DFT results

optB88-vdW//r2SCAN+rVV10 run on clean (110) facet of W, reaction Hf(NMe2)4 → Hf(NMe2)3* + NMe2* (Hf(NMe2)4 = tetrakis(dimethylamido)hafnium) at a full inhibitor layer of butanethiol (bound by BuSH → C4H9* + S* + ½ H2; 2.7 per nm²), 1.48 nm² surface unit cell (remark: not checked against measurements; the inhibitors move aside, over an unknown barrier) finished: transition-state energy (relative to the separated reactants) = 0.31 eV, activation barrier (from the adsorbed state) = 1.41 eV, shift of the transition-state energy by the inhibitor (inhibited less uninhibited surface, each at its best site) = 3.28 eV, reaction energy (from the separated reactants to the adsorbed products) = -0.95 eV